DFT results

Task: estimate the GGA-PBEsol result for C49-titanium disilicide (-3% uniaxial strain parallel to [010]).
Answer: density of states within about 0.2 eV of the Fermi level 0.272 states/eV per atom

Task: estimate the BLYP result for rocksalt hafnium nitride.
Answer: density of states within about 0.2 eV of the Fermi level 0.326 states/eV per atom and mean Fermi velocity 10.31 10⁵ m/s

Q: What does r2SCAN+D4 give for AlBNSb (No. 25)?
A: The density of states within about 0.2 eV of the Fermi level is 0.224 states/eV per atom.

Q: What does DFT-LDA give for antiperovskite ZnCNi3?
A: The density of states within about 0.2 eV of the Fermi level is 0.799 states/eV per atom, the shear modulus (Hill average) is 70.30 GPa, the Young's modulus (Hill average) is 192.5 GPa, the elastic constant C11 is 438.3 GPa, the elastic constant C12 is 148.9 GPa and the elastic constant C44 is 41.36 GPa.

Task: estimate the PBE+D3(BJ) result for PtZrAs2Cl2 (No. 10) (external pressure of 3 GPa).
Answer: density of states within about 0.2 eV of the Fermi level 0.361 states/eV per atom

Q: What does r²SCAN give for Mo3HfN4 (No. 164) (-3% (0001) biaxial strain)?
A: The density of states within about 0.2 eV of the Fermi level is 0.334 states/eV per atom, the energy relative to the unstrained cell is 38.83 meV/atom and the mean in-plane stress, positive in tension is -20.52 GPa.

Task: estimate the GGA-PBE result for L12 InAg3.
Answer: density of states within about 0.2 eV of the Fermi level 0.289 states/eV per atom and mean Fermi velocity 12.68 10⁵ m/s

Task: estimate the GGA-PBEsol result for PbZrSr2S6 (No. 164) (external pressure of 4.5 GPa).
Answer: density of states within about 0.2 eV of the Fermi level 0.201 states/eV per atom

Q: What does GGA-PBE give for Ir4MoTi (No. 216)?
A: The density of states within about 0.2 eV of the Fermi level is 1.304 states/eV per atom.

Q: What does LAK give for Zr2Ag (I4/mmm) (at 3 GPa)?
A: The density of states within about 0.2 eV of the Fermi level is 0.540 states/eV per atom and the mean Fermi velocity is 4.543 10⁵ m/s.

Task: estimate the GGA-PBEsol result for Al4CaSrSi4 (No. 10) (-1% (001) biaxial strain) (remark: doubtful).
Answer: density of states within about 0.2 eV of the Fermi level 0.112 states/eV per atom

Q: What does GGA-PBE give for SnGe2 (No. 191)?
A: The density of states within about 0.2 eV of the Fermi level is 0.461 states/eV per atom and the energy relative to the P3m1 structure is 204.5 meV/atom.